Calculated properties

r2SCAN predicts that Mg3Zr2In3 in Pmmm has a volume of 21 Å³/atom. r²SCAN+rVV10 gives C4H5N3 in No. 36 an electron density of states mass of 4.0 m_e, an effective density of conduction states at 300 K of 2e+20 per cm³, a distance to the next conduction band of 0.29 eV, a hole mass of 24 m_e, a hole density of states mass of 22 m_e and an effective density of valence states at 300 K of 2.6e+21 per cm³. r2SCAN gives SrYNi2Ge4 in No. 38 a states at the Fermi level per eV per atom of its element (Sr 4d) of 0.25, a states at the Fermi level per eV per atom of its element (Y 4d) of 0.46, a states at the Fermi level per eV per atom of its element (Ni 3d) of 0.48, a states at the Fermi level per eV per atom of its element (Ge 4s) of 0.047 and a states at the Fermi level per eV per atom of its element (Ge 4p) of 0.24. HSE06 predicts that UCTe in No. 129 has a calculated band gap of 0.0 eV.